Calculations on Ca substituting for Al neighboring Hf substituting for Al in wurtzite aluminium nitride [P63mc] (charge +1, spin 1/2, about C1 symmetry, nucleus: N with 3 Al at 1.90 to 1.94 Å and 1 Ca at 2.19 Å, with the most spin) with PBEsol on HSE06 geometries yield an isotropic hyperfine parameter A_iso of ¹⁴N of 15.7 MHz, a ¹⁴N dipolar HFCC A_dip (A∥ = A_iso + 2A_dip) of 25.5 MHz, a ¹⁴N nuclear quadrupole coupling constant of 3.15 MHz and a site spin magnetisation (Voronoi-cell integration) of 0.538 electrons.